Calculated properties

[HSE] NbV4W5 (110) surface (P4/mmm), slab thickness = 8.7 Å: work function = 4.9 eV
[MS-PBEl] Ir3PtAl4 (P4/mmm), (110) surface, 10.3 Å film: work function = 5.0 eV
[HISS] La2Cu3Ga6 (10-10) surface (P-62m), slab thickness = 13.1 Å (remark: doubtful: the cells may differ in a second way, such as a distortion that only some of them made, so their differences needn't come from the stated change): work function = 3.5 eV
[HISS] Ca2AlSi (010) surface (Amm2), slab thickness = 11.1 Å (remark: doubtful: the smearing may have much effect on the result): work function = 3.4 eV
[r²SCAN] Nb2GaC MAX phase (11-20) surface, slab thickness = 4.7 Å: work function = 3.6 eV
[HSE] SrPdNiGa5 (100) surface (Imm2), slab thickness = 10.0 Å: work function = 4.0 eV
[r²SCAN+rVV10] MgTiCuIn (110) surface (P4mm), slab thickness = 6.4 Å: work function = 4.0 eV
[HSE] WCo2Pt (I-4m2), (100) surface, 3.7 Å film: work function = 4.7 eV